Computed values

[GLLB-SC] zinc-blende CdTe [F-43m], +1% biaxial strain in the (001) plane: average electron effective mass = 0.08 m0 [experiment: unstrained CdTe (zincblende, F-43m): electron mass 0.11 m_e (300 K)]
[vdW-DF-cx] antifluorite Li2Se [Fm-3m]: average electron effective mass = 0.38 m0
[DFT (r2SCAN)] B1 lithium chloride: average electron effective mass = 0.46 m0
[MS2] KAs4O6Cl [P6/mmm]: average electron effective mass = 0.38 m0
[DFT (r2SCAN)] zinc-blende magnesium telluride: average electron effective mass = 0.19 m0
[DFT (PBEsol)] c-boron arsenide, (111) in-plane biaxial strain of +1.6%: average electron effective mass = 0.30 m0
[DFT (PBEsol)] BPSe4 [I-4]: average electron effective mass = 0.84 m0
[DFT (r2SCAN)] wurtzite aluminum nitride, (0001) in-plane biaxial strain of +1.5%: average electron effective mass = 0.30 m0
[DFT (r2SCAN)] ZrSiC2 [P3m1], -1.2% [11-20] uniaxial strain (remark: doubtful): average electron effective mass = 0.24 m0
[DFT (PBEsol)] Al2GaN3 [Immm]: average electron effective mass = 0.38 m0
[DFT (PBEsol)] CaF2 (calcium fluoride) [Fm-3m]: average electron effective mass = 0.55 m0
[PBEsol+SOC] antifluorite Na2Se [Fm-3m]: average electron effective mass = 0.23 m0
[DFT (PBEsol)] Al3PAs2 [I-4m2], on the lattice of Al3PSb2: average electron effective mass = 0.07 m0
[DFT (r2SCAN)] AlBN2 [P3m1], -0.75% [1-100] uniaxial strain: average electron effective mass = 0.49 m0
[GFN1-xTB (tight binding)] 3C-silicon carbide [F-43m], sheared by +5.4% between the [001] and [110] axes (remark: doubtful): average electron effective mass = 0.43 m0 [experiment: unstrained SiC (zincblende, F-43m): electron mass 0.31 m_e]
[DFT (PBE)] wurtzite ZnO [P63mc], +1.6% biaxial strain in the (0001) plane, other dimensions held: average electron effective mass = 0.14 m0 [experiment: unstrained ZnO (P63mc): electron mass 0.27 m_e (mean value)]